Computed values

At the SCAN level, the (111) face of vacancy-ordered double perovskite cesium hexachlorotellurate(IV) (Fm3̄m, No. 225) (18.1 Å thick film) (remark: doubtful: it includes the strain energy of another functional's geometry) shows a surface energy γ of 0.08 J m-2.
At the r²SCAN+D3(BJ) level, CuBiO₂ (010) (C2/m, No. 12) (3.6 Å thick film) shows a surface energy γ of 0.40 J m-2.
According to r2SCAN meta-GGA, Ti₄Ru₅Ge (110) (P4/mmm, No. 123) (8.6 Å thick film) has a surface energy γ of 2.39 J m-2.
At the HSE12 level, RhPt₃In (001) (Cmcm, No. 63) (5.9 Å thick film) (remark: doubtful: it includes the strain energy of another functional's geometry) shows a surface energy γ of 1.89 J m-2.